Simulation summary

SrPtO3 (space group Cmcm) was studied in r2SCAN + spin-orbit coupling (remark: The undoped crystal's own electrons and holes change the coefficient by 10 μV/K or more up to 10¹⁸ per cm³ at 900 K, and the second set's often at heavier doping and lower temperature too. Those values hang on the gap, and on giving electrons and holes the same relaxation time. r2SCAN usually makes a gap too narrow. HSE06 gives these bands a gap of 2.86 eV), where its undoped carriers of each sign (900 K) equals 1.9e+17 per cm³.